DFT results

Compound & System & Method & Remark & Result \\
\hline
surface step SiH$_2$OC(CH$_3$)(CHC(CH$_3$)(O))* → SiHOC(CH$_3$)(CHC(CH$_3$)(O))* + H* on the Si-terminated CoSi$_2$(111) surface & - & rev-vdW-DF2 & not checked against measurements & reaction energy at infinite separation of the adsorbed species -0.35 eV \\
amorphous SiO2 with 4.1 OH per nm² & reaction O-H* + Ru(cymene)(chd) → O-Ru(chd)(cymene·H)* (Ru(cymene)(chd) = (1,3-cyclohexadiene)(p-cymene)ruthenium), 1.45 nm² cell & r2SCAN+rVV10 & not checked against measurements; one patch of a glass that a learned potential made; the reference surface relaxed to a lower form; the slab has a lower form & E(adsorbed products) − E(separated reactants), with the surface annealed -0.98 eV \\
CNH* → NH* + C* on C-precovered Rh(111) (4.0 C/nm²) & supercell area of 1.01 nm² & optB88-vdW//rev-vdW-DF2 & not checked against measurements; the layer rearranges into a higher form than its reference, and a lower one may exist & reaction energy at infinite separation of the adsorbed species 0.41 eV \\
amorphous WO3 with 4.1 OH per nm² (a model of tungsten's native oxide) & reaction O-H* + MoCp2H2 → O-MoH2(C5H5)* + CpH (MoCp2H2 = bis(cyclopentadienyl)dihydridomolybdenum), 1.46 nm² cell & rev-vdW-DF2//r2SCAN+rVV10 & not checked against measurements; one patch of a glass that a learned potential made & E(adsorbed products) − E(separated reactants) -0.64 eV; overall reaction energy, separated reactants to separated products 0.58 eV; gaseous product desorption energy 1.22 eV \\